Computed values

DFT-r2SCAN predicts that an O atom (bonded to 2 Ga and 1 Zn; 3.70 Å from the defect) at interstitial H (charge +1; as a hydroxyl; nearest metals Zn at 2.3 Å, Ga at 2.4 Å, Zn at 2.6 Å, Zn at 2.8 Å and Ga at 3.1 Å) in amorphous Ga-Zn oxide (Ga:Zn = 2:1) (remark: such values missed their lab check; a learned potential made the glass) has a ¹⁷O QCC (C_Q) of 5.30 MHz and an EFG asymmetry parameter η of 0.73. r2SCAN+rVV10 predicts that polar orthorhombic (Pca21) Hf0.25Zr0.75O2 with Ge on 6.25% of the cation sites (stress-free, one quasi-random Zr23Hf7Ge2O64 cell) has a density of 6.965 g cm⁻³ and an effective IR-active phonon frequency of 292 cm^-1. CCSD(T)//ωB97X-D3(BJ) predicts that the gas-phase dissociative ionization e⁻ + BMe2(NMe2) → BMe(NMe2) + CH3⁺ + 2 e⁻ (remark: not checked against measurements) has a thermodynamic threshold (T = 0 K) of 14.13 eV. RPBE on r2SCAN geometries gives Re on Ir's site at the intrinsic stacking fault on (111) in Ir (iridium) (Fm-3m) (remark: not checked against measurements) a ΔE_seg (site adjacent to the fault plane, nearest position, negative = segregation favored) of -0.172 eV. r2SCAN+rVV10 gives the reaction CBr4(g) → CBr3* + Br* (dissociative adsorption; CBr3 goes to the As atom and Br to the Ga atom) at two bonded surface atoms (bare Ga and bare As) on (111)A-oriented GaAs with a clean 2×2 surface (1.66 nm² cell) (remark: this method missed its lab check on barriers; other bonds change too) a reverse reaction barrier of 1.46 eV. transition-state theory on optB88-vdW//r2SCAN+rVV10 predicts that the reaction C2H5S* + H2 → EtSH + H* at a full inhibitor layer of ethanethiol (bound by EtSH + OH* → C2H5S* + H2O; 4.5 per nm²) on a-Al2O3 with an OH site density of 7.2 sites/nm² (1.11 nm² cell, gas at 10 Pa) (remark: r2SCAN+rVV10 missed its lab check on layers' densities and losses; an approximate top, which may be no true saddle; one patch of a glass that a learned potential made; the slab has a lower form) has an Arrhenius E_a of the reaction from the adsorbed state at 250 °C of 1.51 eV, a common logarithm of the forward reaction rate coefficient (per second, from the adsorbed state) at 250 °C of -4.6, a log10 of the back-reaction rate constant in s⁻¹ at 250 °C of 4.2 and a log10 of the reaction probability per impingement at T = 250 °C of -17.5. r2SCAN+rVV10 predicts that reconstructed hydroxylated hexagonal La2O3(0001) with OH groups after adsorption of 1.7 HF/nm² (1.20 nm² cell) (remark: a rebuilt layer, which a real surface needn't reach) has a mean net atomic charge (Bader) before modification, surface La that gains 1 added F neighbours of 2.11 e, a mean QTAIM (Bader) atomic charge of surface La in the modified surface, 1 added F attached of 2.15 e, an avg. La-O back bond length, surface before modification, intact bonds, surface La with 1 added F of 2.481 Å and a mean interatomic distance along intact La–O back bonds in the modified surface, for surface La binding 1 added F of 2.504 Å. DFT-HSE06 gives Al substituting for C in 3C-silicon carbide (F-43m) (with the pure elements as reservoirs) (remark: not checked against measurements) a formation energy for E_F in the middle of the band gap of 7.47 eV, a lowest-formation-energy charge state at midgap of 1 e, a charge-state +4 formation energy (E_F at the VB maximum) of 4.39 eV, a charge-state +3 formation energy (E_F at the VB maximum) of 4.72 eV, a charge-state +2 formation energy (E_F at the VB maximum) of 5.45 eV and a charge-state +1 formation energy (E_F at the VB maximum) of 6.36 eV. r2SCAN+rVV10 predicts that an m-ZrO2 (010) slab in vacuum (P21/c, 3 cation layers) (bare) (remark: not checked against measurements; it may have no barrier to the lower form; only metastable) has a surface energy γ (mean of both faces) of 2.28 J m⁻², a ΔE_tot w.r.t. the bulk P21/c phase of 1270.4 meV per cation, an energy relative to the most stable structure found for this film of 232 meV per cation and a magnitude of the vacuum potential step across the slab of 0.00 eV. HSE06 on r2SCAN geometries predicts that an O atom (bonded to 3 Ga at 1.88 to 1.90 Å) in a-In–Ga–Zn–O with cation ratio In:Ga:Zn = 1:2:1 (defect-free, quenched sample 4) (remark: such values missed their lab check; a learned potential made the glass) has a ¹⁷O QCC (C_Q) of 4.70 MHz. DFT-r2SCAN gives a Zn atom (bonded to 4 O at 1.94 to 2.03 Å) (the lower in coupling of 2 such) in amorphous In-Zn mixed oxide with a molar In-to-Zn ratio of 1:2 (defect-free, quenched sample 2) (remark: such values missed their lab check; a learned potential made the glass) a ⁶⁷Zn C_Q of -12.8 MHz and an EFG asymmetry parameter η of 0.64. DFT-r2SCAN gives an extra Cu atom in amorphous HfSiO4 (charge +1, mean over cells) (remark: a learned potential made the glass) a Bader charge of Cu at the transition state of migration of 0.74 e, a net spin moment at the migration saddle point of 0 μ_B, a Cu nearest-neighbor distance at the top of the migration barrier of 1.98 Å and a host strain energy at the saddle point of the hop of 0.67 eV.